{"compound": "low-density amorphous InGaZnO4 (5.53 g/cm³)", "system": "O atom (bonded to 1 In, 1 Ga and 1 Zn at 1.84 to 2.07 Å), pristine structure from quench run 4", "method": "LAK on r2SCAN geometries", "remark": "such values missed their lab check; a learned potential made the glass", "quadrupole coupling C_Q of ¹⁷O [MHz]": 4.26}
{"compound": "amorphous In-Ga-Zn-O (In:Ga:Zn = 2:1:2)", "system": "O atom (neighbours Ga at 1.85 Å (which has 4 O), Ga at 1.93 Å (5 O), In at 2.23 Å (5 O); 2.57 Å from the defect) at an O vacancy (charge 0; the missing O was bonded to 1 In, 1 Ga and 1 Zn; nearest metals Zn at 1.7 Å, In at 1.8 Å, Ga at 2.4 Å, Zn at 2.9 Å and In at 3.2 Å)", "method": "LAK on r2SCAN geometries", "remark": "such values missed their lab check; a learned potential made the glass", "quadrupole coupling C_Q of ¹⁷O [MHz]": 4.62, "field-gradient asymmetry η": 0.51}
{"compound": "amorphous In-Ga-Zn-O (In:Ga:Zn = 3:1:2)", "system": "O atom (bonded to 2 In and 2 Zn at 1.98 to 2.21 Å) (the higher in coupling of 2 such), pristine structure from quench run 2", "method": "r²SCAN", "remark": "such values missed their lab check; a learned potential made the glass; the sign means little, as η is near 1", "quadrupole coupling C_Q of ¹⁷O [MHz]": 1.99, "field-gradient asymmetry η": 0.96}